Q: What does PET-OMat-S+D3(BJ) (machine-learned potential) give for Zn3MgO4 (space group I-42m)?
A: The volume is 12.1 Å3/atom.

Q: What does PBEsol give for Fe2Sr2OS2Cl2 (space group I4/mmm) (ε_[001] = +2%, uniaxial)?
A: The magnetic moment is 0.89 Bohr magnetons per atom.

Task: estimate the r2SCAN result for YNbO4 (space group I41/amd) (remark: without LO-TO splitting).
Answer: highest Γ-point phonon frequency 907 cm⁻¹
Experimentally, YNbO4 (M fergusonite (monoclinic), C2/c) has a highest zone-centre phonon of 832 cm⁻¹ (Raman-active modes only, Raman spectroscopy).

Q: What does SCAN give for Ru2Ge3 (space group P-4c2) (under an applied pressure of 12 GPa)?
A: The calculated minimum direct band gap is 0.352 eV.
Experiment gives Ru2Ge3 (high-temperature, P-4c2) at ambient pressure a band gap of 0.34 eV (thermal gap).